DFT results

Within PBE0-D3(BJ)//ωB97X-D3(BJ), the protolytic ligand substitution of TaBr$_5$(g) with CH$_3$CH(CH$_3$)OH(g) that produces Ta(CH$_3$CH(CH$_3$)O)Br$_4$(g) and releases HBr(g) (remark: the same calculation in ωB97M-V missed its lab check on activation energies) is found to have an activation enthalpy at 298 K (from separated reactants, singlet path) of -18.2 kJ/mol.